First-principles data

According to r2SCAN+U+rVV10, MnIn2Br6Cl2 (C2/m) has an average spin moment per Mn atom including induced moments of 5 μ_B. According to r2SCAN+rVV10 shifted to the HSE06 gap, C5H5BF4KNO (Pbcm) has an index of refraction for a-polarized light (589 nm) of 1.69, a refractive index along the b axis at 589 nm of 1.69 and a refractive index n_c at 589 nm of 1.44. At the r2SCAN meta-GGA level, the Ru-Al-Sn compound Ru2AlSn (P4/mmm) shows a ΔH_f of -0.40 eV/atom. According to r2SCAN meta-GGA, the Ag-Au-Zn compound Ag2Au3Zn3 (Immm) has a number of electrons in occupied 4d states per Ag atom of 9.9, a mean energy of the filled silver 4d states measured from the Fermi level of -5.04 eV, a number of electrons in occupied 5d states per Au atom of 9.8, a mean energy of the filled gold 5d states measured from the Fermi level of -5.01 eV, a number of electrons in occupied 3d states per Zn atom of 10 and a mean energy of the filled zinc 3d states measured from the Fermi level of -7.85 eV. At the r2SCAN+rVV10 shifted to the HSE06 gap level, the europium tin iodide EuSnI4 (C2/m) shows a computed offset of the absorption onset above the band gap of 0.64 eV, a direct-transition absorption onset at α = 10 × 10⁴ cm⁻¹ of 4.89 eV, an absorption coefficient at 589 nm from direct transitions of 0.00 per μm and an ideal solar cell efficiency η (thickness L = 0.5 μm, direct absorption) of 5.7 %. According to r2SCAN meta-GGA, VMn2Zn (P4/mmm) has an average Bader volume per V atom of 12.4 Å3, an average Bader volume per Mn atom of 13.9 Å3 and an average Bader volume per Zn atom of 14.7 Å3. At the r2SCAN meta-GGA level, the Co-Pt compound Co5Pt4 (I4/mmm) shows a smallest cobalt–cobalt separation d_min of 2.40 Å and a distance between the nearest cobalt and platinum atoms of 2.64 Å. At the r2SCAN+U level, Hg3MoSe2F6 (P-1) shows an average electron effective mass of 0.68 m_e. According to r2SCAN meta-GGA, the rubidium zirconium molybdenum oxide Rb8ZrMo6O24 (C2/m) has a volume of 18.3 Å3/atom. According to r2SCAN meta-GGA, the lanthanum palladium silicide LaPd2Si (Pnma) has a number of electrons in occupied 3p states per Si atom of 2.9 and a mean energy of the filled silicon 3p states measured from the Fermi level of -3.23 eV. According to r2SCAN+rVV10, the barium bismuth antimonide Ba5Bi2Sb (Pbam) has a distance between the nearest barium and antimony atoms of 3.37 Å and a distance between the nearest barium and bismuth atoms of 3.65 Å. At the r2SCAN+rVV10 level, Na4Ge2Te5 (P-1) shows an average electron effective mass of 0.88 m_e. At the r2SCAN + spin-orbit coupling level, Sr3SeF3 (R-3) shows a valence-band spin splitting Δ_v of 0.00 meV, a spin-splitting coefficient α_VB of 0.00 eV Å, a magnitude of the conduction-band spin splitting of 0.00 meV and a CB spin-splitting coefficient α of 0.00 eV Å. At the r2SCAN meta-GGA level, AcO(OH) (P2_1) shows an average Bader volume per Ac atom of 22.6 Å3, an average Bader volume per O atom of 16.9 Å3 and an average Bader volume per H atom of 2.5 Å3. According to r2SCAN meta-GGA, Ag2TeO4 (Fddd) has a N(E_F) with SOC of 0.06 per eV per atom. At the r2SCAN meta-GGA level, Pd4BBi (C2/c) shows an Im ε_inter at ħω = 3 eV of 11 and an Im ε_inter at ħω = 5 eV of 8.1. According to r2SCAN+U shifted to the HSE06 gap, Cs2CaMnF6 (Fm-3m) has a direct-transition absorption onset at α = 10 × 10⁴ cm⁻¹ of 9.22 eV, an absorption coefficient at 589 nm from direct transitions of 0.00 per μm and an ideal solar cell efficiency η (thickness L = 0.5 μm, direct absorption) of 0.0 %. According to r2SCAN meta-GGA, RbAmO2(CO3) (P63/mmc) has an absolute local spin moment on Am including SOC of 3.28 μ_B. At the r2SCAN+rVV10 level, C11H14O8 (P2_1) shows a computed bandgap of 4.52 eV. At the r2SCAN meta-GGA level, the Ca-Mg-Pd compound CaMg3Pd2 (P6/mmm) shows a plasma frequency of 5.54 eV, a Fermi-surface rms average of v_F of 8.32 ×10⁵ m/s, a ρ_0λ product of 14.2 ×10⁻¹⁶ Ω m², a minimum plasma frequency of 4.71 eV, a Drude plasma energy (maximum over directions) of 6.90 eV and a product of bulk resistivity and mean free path (ρ_0λ) along the optimal axis of 10.4 ×10⁻¹⁶ Ω m². According to r2SCAN meta-GGA, VO(SeO4) (C2/c) has an elastic tensor component C46 of -9.3 GPa. According to r2SCAN meta-GGA, Cr2VTe4 (Cm) has an average Cr Bader charge of 0.98 e, an average V Bader charge of 1.11 e and an average Te Bader charge of -0.77 e. At the r2SCAN+U level, the rubidium zinc molybdenum fluoride RbZnMoF6 (Imma) shows a number of electrons in occupied 2p states per F atom of 5.7 and a band center ε_2p − E_VBM of occupied F states of -4.50 eV. At the r2SCAN+U level, Ni3PtO6 (P21/c) shows a plasma frequency of 1.22 eV, a Fermi-surface rms average of v_F of 1.37 ×10⁵ m/s, a ρ_0λ product of 48.9 ×10⁻¹⁶ Ω m², a minimum plasma frequency of 1.07 eV, a Drude plasma energy (maximum over directions) of 1.39 eV and a product of bulk resistivity and mean free path (ρ_0λ) along the optimal axis of 37.3 ×10⁻¹⁶ Ω m².